crystal	space group	system	functional	remark	result
4H-CSi	-	Auᵢ defect, 4H polytype, charge 0, spin 1/2, about C1 symmetry, nucleus: Au with 3 C at 1.98 to 2.41 Å and 4 Si at 2.15 to 2.58 Å, part of the defect, 2.15 Å from the atom with the most spin	DFT-HSE06	transition-metal guests' couplings missed their lab check; this charge is never the stable one	isotropic hyperfine parameter a for ¹⁹⁷Au 1.03 MHz; b(¹⁹⁷Au) (A∥ = A_iso + 2b) 1.67 MHz
hydroxylated ZnO(101̄0) (wurtzite) with 3.0 terminal OH, 3.0 bridging OH and 3.0 H₂O per square nanometre	-	reaction O-H* + Ti(OiPr)4 → O-Ti(OiPr)3* + iPrOH (first ligand exchange), in-plane supercell area 1.34 nm²	rev-vdW-DF2//r²SCAN+rVV10	r2SCAN+rVV10 missed its lab check on barriers; the path ends above the lowest product, and the step's own rise may be far lower	overall barrier height, largest energy difference between any state and a later, higher one, counting desorption 1.29 eV
quartz (O₂Si)	No. 154	B_Si-P_Si associate, N↑ − N↓ equivalent to 1 μB at q = -1 and 0 μB at q = -2, higher-lying local minimum at q = -2	DFT-r2SCAN	one charge is never the lowest (negative U); the pair isn't bound at some charges; this method missed its lab check	(-1/-2) charge transition level above the VBM 5.52 eV; (-1/-2) charge transition level below the CBM 1.09 eV
Y₂Si₂O₇ glass	-	one Ar atom	transition-state theory on r²SCAN on r²SCAN+rVV10 geometries	not checked against measurements; a learned potential made the glass; uncertain by an order of magnitude or more; a real film may be far more permeable; in some cells one of the path's saddles is unconfirmed, so the barrier may be too low, or a lower path may be missing	dilute-gas permeability at 25 °C (log10 of the value in mol/(m s Pa), median of 5 cells) -83.4; dilute-gas permeability at 200 °C (log10 of the value in mol/(m s Pa), median of 5 cells) -57.8; dilute-gas permeability at 400 °C (log10 of the value in mol/(m s Pa), median of 5 cells) -44.9; dilute-gas permeability at 900 °C (log10 of the value in mol/(m s Pa), median of 5 cells) -31.8